When a neutral O vacancy (V_O) in sinoite (Si2N2O) (30-atom supercell, referenced to the pure elements) is calculated with r2SCAN+D4 (remark: doubtful: it includes the strain energy of another functional's geometry), the formation energy is 6.28 eV.

We ran DFT (PBE) on a neutral Al vacancy (V_Al) (next to 3 As and 1 P) in Al2AsP (space group P3m1) (36-atom supercell, referenced to the pure elements) and found that its formation energy is 3.94 eV.

We ran r2SCAN+D3(BJ)-ATM on a neutral N interstitial in δ′-NbN (space group P63/mmc) (36-atom cell, N-rich) and found that its formation energy is 4.44 eV.

When a neutral N vacancy (V_N) in perovskite Sc3AlN (40-atom supercell, referenced to the pure elements) is calculated with DFT (PBEsol), the formation energy is 5.09 eV.